First-principles data

| formula | space group | case | method | remark | formation energy [eV] |
|---|---|---|---|---|---|
| TiWAl₆ | P4/mmm | neutral Ti-on-W antisite (Ti_W), vs. pure elements, 32 atoms/cell | MACE-MPA-0 (machine-learned potential) | - | -0.93 |
| Ge3Si3N8 | P-6 | neutral Ge vacancy, 28-atom cell, from the pure elements | GGA-PBE | doubtful: it includes the strain energy of another functional's geometry | 8.80 |
| InGaAlAs₃ | Imm2 | neutral Al-on-Ga antisite (Al_Ga), vs. pure elements, 30 atoms/cell | DFT-LDA | doubtful: it includes the strain energy of another functional's geometry | -0.36 |
| Pt₁₀In₂AsP | Pmmm | neutral P-on-In antisite (P_In), vs. pure elements, 28 atoms/cell | DFT-LDA | - | 2.09 |
| HfZr₃Nb₂N₆ | P-6m2 | neutral vacancy on the Zr sublattice (V_Zr) (site 1 of 2), vs. pure elements, 48 atoms/cell | r²SCAN | - | 2.75 |
| In₆SbAs₄P | Cm | neutral interstitial Sb (Sbᵢ), vs. pure elements, 36 atoms/cell | r²SCAN | doubtful: it includes the strain energy of another functional's geometry | 3.03 |
| Ga₃AlP₂As₂ | R3m | neutral interstitial P (Pᵢ), vs. pure elements, 32 atoms/cell | GGA-PBE | - | 3.18 |
| ordered Ge₀.₅Si₀.₅O₂ | P2₁ | neutral vacancy on the O sublattice (V_O) (site 3 of 4), vs. pure elements, 24 atoms/cell | rev-vdW-DF2 | doubtful: it includes the strain energy of another functional's geometry | 5.16 |
| Sn₃N₄ (tin(IV) nitride) | P31c | neutral vacancy on the Sn sublattice (V_Sn) (site 2 of 2), supercell of 28 atoms, under nitrogen-rich conditions | PET-OMat-S (machine-learned potential) | - | 8.57 |
| NaCl (table salt) | - | neutral vacancy on the Cl sublattice (V_Cl), supercell of 54 atoms, under chlorine-rich conditions | PBEsol+D3(BJ) | - | 5.38 |
| Hf₄CN₃ | Cmmm | neutral vacancy on the C sublattice (V_C), vs. pure elements, 32 atoms/cell | SevenNet-l3i5 (machine-learned potential) | - | 2.15 |
| ordered PbBr₀.₅I₁.₅ | P3m1 | neutral Br-on-Pb antisite (Br_Pb) (next to 3 Br and 3 I), vs. pure elements, 24 atoms/cell | PBE+D3 | doubtful: it includes the strain energy of another functional's geometry | 2.89 |
| Mg3Zn5S8 | Pm | neutral Mg vacancy (site 3 of 3), 32-atom cell, from the pure elements | r²SCAN | - | 6.03 |
| IrCu | P-6m2 | neutral Cu vacancy, 36-atom cell, Cu-rich | PET-OMat-S (machine-learned potential) | - | 1.09 |
| SrAlGe | P-6m2 | neutral vacancy on the Sr sublattice (V_Sr), vs. pure elements, 24 atoms/cell | DFT-LDA | doubtful: it includes the strain energy of another functional's geometry | 2.80 |
| AlN (aluminum nitride) | - | neutral interstitial N (Nᵢ), supercell of 36 atoms, under aluminum-rich conditions | GGA-PBE | - | 7.66 |
| B₂NP | R3m | neutral interstitial B (Bᵢ), vs. pure elements, 28 atoms/cell | DFT-LDA | doubtful: it includes the strain energy of another functional's geometry | 1.87 |
| GaAl5N6 | P3m1 | neutral Al-on-Ga antisite, 48-atom cell, from the pure elements | rSCAN | doubtful: it includes the strain energy of another functional's geometry | -2.05 |
| MoSTe | - | neutral vacancy on the Te sublattice (V_Te) in a sheet, vs. pure elements, 36 atoms/cell | MACE-MPA-0 (machine-learned potential) | - | 1.22 |
| B2 NiGa | Pm-3m | neutral vacancy on the Ni sublattice (V_Ni), supercell of 32 atoms, under gallium-rich conditions | GGA-PBE | - | -0.30 |
| AlInGa₂S₆ | R3 | neutral interstitial In (Inᵢ), vs. pure elements, 30 atoms/cell | r²SCAN | doubtful: it includes the strain energy of another functional's geometry | 2.88 |
| beta′-molybdenum(VI) oxide | P2₁/c | neutral vacancy on the O sublattice (V_O) (site 2 of 6), supercell of 32 atoms, under molybdenum-rich conditions | PET-MAD-S 1.6 (machine-learned potential) | - | 0.59 |
| Ge₃Si₂C | P3m1 | neutral C-on-Si antisite (C_Si) (site 1 of 2), vs. pure elements, 24 atoms/cell | r²SCAN | - | 1.18 |
| WSeS | C2/m | neutral Se interstitial, 24-atom cell, from the pure elements | rev-vdW-DF2 | doubtful: it includes the strain energy of another functional's geometry | 3.41 |